First-principles data

Calculations on interstitial hydrogen close to the interface of o-Hf0.5Zr0.5O2(100) with amorphous Al2O3 (depth of 5.4 Å in amorphous Al2O3 from interface 2, 1 O neighbor(s) in charge state +1, 2 Al neighbor(s) in charge state -1) with HSE06 (remark: one site in one model; shallow levels aren't counted; its depth differs with its charge) yield a stable charge state with the Fermi level at the VBM of orthorhombic Hf0.5Zr0.5O2 of 1 e and a stable charge q for EF at the CBM of orthorhombic Hf0.5Zr0.5O2 of -1 e.